## tetragonal Pb<sub>4</sub>Se<sub>3</sub>Te (110) surface [P4/mmm], d<sub>slab</sub> = 15.5 Å
PET-MAD-S 1.6 (machine-learned potential) results
specific surface energy: 0.22 J m-2